Formula & System & Functional & Remark & Segregation energy E_seg, referenced to the lowest-energy site in bulk Ir (negative means segregation is favorable) [eV] \\
\hline
asymmetric high-angle Σ27 GB in fcc Ir (35.4°) with (1 -4 1) and (-11 -4 5) terminating planes and interstitial O & rank 40 among 123 sites, lowest MLIP energy first, solute density 1.06 nm⁻² & RPBE & not checked against measurements; the solute changed the boundary's structure & -1.06 \\